Simulation summary

crystal, case, method, remark, log10 of the rate constant in s⁻¹ for reaction from the adsorbed state at 25 °C, log10 of the rate constant in s⁻¹ for reaction from the adsorbed state at 250 °C, log10 of the rate constant in s⁻¹ for reaction from the adsorbed state at 600 °C
"trimethylsilylated amorphous SiO2 (2.1 OSi(CH3)3 nm⁻², 2.1 OH nm⁻²)", "etch step (*O)3Si(OH) + HF(g) + H2O(g) → (*O)2SiF(OH) + *OH + H2O(g) (HF breaking the Si-O back bond, with H2O as the proton's relay), Si center with Si-O distances of 1.60, 1.61, 1.62 and 1.65 Å before reaction, 1.61 Å bond cleaved, 1.45 nm² simulation cell", transition-state theory on rev-vdW-DF2//r2SCAN+rVV10, r2SCAN+rVV10 missed its lab check on barriers; a higher saddle may lie on the way; a lower path may exist; one patch of a glass that a learned potential made; one site of one small amorphous model; the products lie above the transition state, -12.9, -1.6, 4.4